{"compound": "thermal ALD of Mo on Mo(110) from Mo(N(CH3)2)4, then N2H4", "system": "doses: 10 Pa for 2 s then 100 Pa for 10 s, with 5 s purges", "method": "a mean-field microkinetic model on r2SCAN+rVV10//rev-vdW-DF2 (worse than guessing on published processes)", "remark": "this model missed its lab check; the model has no sink for the precursor's carbon, so any that stays limits growth; saturation is unsure, as dense layers rebuild the surface; no growth of Mo, with solid C favoured; that may be false, as this functional puts deposition too far uphill", "net GPC (Mo, 200 °C) [atoms/nm²]": 0.00, "net GPC (Mo, 300 °C) [atoms/nm²]": 0.00}